DFT results

When the initial uptake of bis(ethylcyclopentadienyl)ruthenium with no inhibitor on bare Ru(0001) versus hydroxylated hexagonal La2O3(0001), with 10.0 OH per nm² (precursor pressure at the surface 10 Pa) is calculated with transition-state theory on r²SCAN+rVV10 (no better than guessing on published processes) (remark: this method missed its lab check on sticking probabilities; first steps on ideal surfaces, not a film's selectivity; the slab has a lower form; this approach missed its lab check on selectivity; uptake on Ru(0001) may be too high), the log10 of the uptake rate on Ru(0001) over that on La2O3 (150 °C) is 20.8, the log10 of the uptake rate on Ru(0001) over that on La2O3 (250 °C) is 17.8 and the log10 of the uptake rate on Ru(0001) over that on La2O3 (350 °C) is 15.8.